Compound, Case, Theory, Remark, Result
β-Al0.5Ga1.5O3/β-Al1.25In0.5Ga0.25O3 on β-Al0.5Ga1.5O3(001), -, a dielectric-dependent hybrid+SOC, this method failed a lab check: barrier for holes, valence band offset (first layer relative to the second layer) 0.016 eV
"LaScO3/LaSc0.75Al0.25O3 heterojunction, coherently strained to (001)-oriented LaSc0.75Al0.25O3", -, a dielectric-dependent hybrid+SOC, this method failed a lab check: barrier for electrons, conduction band offset (second layer relative to the first layer) 0.102 eV
"GaSb(110) (F4̄3m) on an InGaAs₂(100) (P4̄m2) [zincblende (110)] substrate, fit 3", -, r2SCAN+rVV10, this method missed its lab check, valence band offset (film relative to the substrate) 0.56 eV; conduction band offset (film relative to the substrate) 0.62 eV
a-Al₂O₃ with a Pt₃Tl metal gate, -, r2SCAN meta-GGA, a learned potential made the glass; this method failed a lab check: effective work function on HfO₂, effective work function of the metal on the dielectric 4.721 eV
GaN channel with an a-Al₀.₉Ti₀.₁O₁.₁₃N₀.₂₈ dielectric, -, dielectric-dependent PBE0, a learned potential made the glass, calculated insulator band gap 5.759 eV
Nb3Ge on diamond(001), -, r2SCAN with HSE06 band edges, this method failed its lab check, φ_Bn 3.62 eV; φ_Bp 1.68 eV
"WSi₂ contact on Si(110), with interfacial Te", -, r2SCAN with HSE06 band edges, this method failed its lab check, φ_Bn 0.20 eV; φ_Bp 0.92 eV
"a-Al₂O₃ with a crystalline MoOs metal gate, interfacial oxygen 2 nm⁻²", -, r2SCAN meta-GGA, a learned potential made the glass, vacuum WF of the gate electrode with the dielectric removed 4.829 eV; work per unit area to separate the interface without relaxation 2.098 J m-2
W₀.₂₅Mo₀.₇₅Se₂/SnS bilayer, -, r2SCAN+rVV10 with HSE06 band edges, this method failed a lab check: barrier for holes, valence band offset (bottom layer relative to the top layer) 0.400 eV
Pd_Co at the 7-fold CoSi₂(001)/Si(001) interface, 1.69×10¹⁴ per cm², r2SCAN meta-GGA, the contact is strongly strained; an idealized interface; this method failed its lab check, interfacial segregation energy relative to bulk CoSi₂ -0.65 eV
Ba₂TiO₄(001) (P2₁/c) on an Ag₂ZnSnS₄(110) (I4̄2m) substrate, -, r2SCAN+rVV10 with HSE06 band edges, -, valence band offset (film relative to the substrate) -1.37 eV; conduction band offset (film relative to the substrate) 3.07 eV
amorphous Sc0.8Ba0.2O1.4 on GaN, -, dielectric-dependent PBE0, a learned potential made the glass, calculated insulator band gap 5.605 eV
Mo₃Si contact on CdSe(101̄0), -, r2SCAN meta-GGA, -, interface energy per unit area 1.60 J m-2
LaBi(100) (Fm3̄m)/BaHI(001) (P4/nmm) stack, -, r2SCAN+rVV10, this method failed a lab check: work of separation, W_sep 0.57 J m-2
ZnSiO₃(110) (C2/c) on a ZnWO₄(010) (P2/c) substrate, -, r2SCAN+rVV10 with HSE06 band edges, -, valence band offset (film relative to the substrate) -0.43 eV; conduction band offset (film relative to the substrate) 0.77 eV
TiGa₃(001) (I4/mmm) deposited on CaF₂(110) (Fm3̄m), -, r2SCAN+rVV10 with HSE06 band edges, this method failed a lab check: a barrier's change between two metals on one substrate, φ_Bn 2.42 eV; φ_Bp 7.08 eV